K4NaAlS4 (I222)
functional: HSE06
mean atomic volume: 28.4 Å^3/atom

O3RbSb (Pm-3m, cubic)
functional: HSE06
net magnetic moment μ: 0.00 μB/atom